Calculated properties

At the mBEEF level, Al3WTi2 (P-3m1) shows a D(E) averaged from about 0.2 eV below to about 0.2 eV above EF of 0.322 states/eV per atom.
According to PBEsol+SOC, D0a Ni3Ta has a D(E) averaged from about 0.2 eV below to about 0.2 eV above EF of 0.619 states/eV per atom.
According to SOGGA, ScLaTe (P4/nmm) (remark: doubtful: the average over energy may be far from the value at the Fermi level itself, and can even change the other way) has a D(E) averaged from about 0.2 eV below to about 0.2 eV above EF of 0.854 states/eV per atom.
According to MS1, Pb3Sn3Si2 (P3m1) (-0.5% biaxial strain in the (0001) plane) has a D(E) averaged from about 0.2 eV below to about 0.2 eV above EF of 0.211 states/eV per atom, an E_strained − E_unstrained of 0.320 meV atom⁻¹ and a mean in-plane stress σ∥ (positive = tensile) of -0.334 GPa.
According to HISS, Ir5Ni (P4/mmm) has a D(E) averaged from about 0.2 eV below to about 0.2 eV above EF of 0.592 states/eV per atom.
According to TPSS, Cu5Sc (F-43m) has a D(E) averaged from about 0.2 eV below to about 0.2 eV above EF of 0.589 states/eV per atom.
At the LDA level, Nb2CrRu (Fm-3m) shows a D(E) averaged from about 0.2 eV below to about 0.2 eV above EF of 0.508 states/eV per atom.
At the HISS+SOC level, BaZnAgGe2 (I-4m2) shows a D(E) averaged from about 0.2 eV below to about 0.2 eV above EF of 0.221 states/eV per atom.